Computed values

| crystal | symmetry | functional | ρ(300 K) [micro-ohm cm] |
|---|---|---|---|
| YRu2Ge2 | I4/mmm, No. 139 | r²SCAN | 20.3 |
| YRh3H | Pm-3m, No. 221 | r²SCAN | 18.7 |
| ScPd5H2 | Cmmm, No. 65 | r²SCAN | 24.6 |
| SrCu2Si2 | I4/mmm, No. 139 | GGA-PBEsol | 9.7 |
| BaInSn | P6_3mc, No. 186 | r²SCAN | 67.3 |
| Y2AsS | R-3m | r²SCAN | 18.0 |
| YRhH3 | Pm-3m | GGA-PBEsol | 16.2 |
| LiPt | P-6m2, No. 187 | GGA-PBEsol | 4.4 |
| Ta2AuC | P63/mmc | r²SCAN | 19.8 |
| LuMgIn2 | P4/mmm, No. 123 | r²SCAN | 8.8 |
| BaZnAl2Si | I4mm | r²SCAN | 36.3 |
| CsYHg2Cd2 | P-3m1 | GGA-PBEsol | 68.6 |
| ZrTiInC | P-6m2, No. 187 | GGA-PBEsol | 13.7 |
| CaMgHg2 | Fm-3m | GGA-PBEsol | 11.2 |
| Heusler Ru2TiAl | - | r²SCAN | 23.1 |
| D022 ZrAl3 | I4/mmm, No. 139 | r²SCAN | 11.2 |
| CrB-type SrGe | Cmcm, No. 63 | GGA-PBEsol | 36.0 |
| LaNi2B2C | I4/mmm, No. 139 | r²SCAN | 16.9 |
| RbSrAu2Sb2 | P-3m1, No. 164 | r²SCAN | 20.5 |
| SrNiAsH2 | P-6m2 | GGA-PBEsol | 20.1 |
| Ti2CrFe4Be | P4/mmm, No. 123 | r²SCAN | 29.0 |
| LiMg2Pd2Sb2 | P-4m2 | r²SCAN | 14.5 |
| BaAgSn3 | I4mm, No. 107 | GGA-PBEsol | 19.3 |
| LaAg2Si2 | I4/mmm | GGA-PBEsol | 12.8 |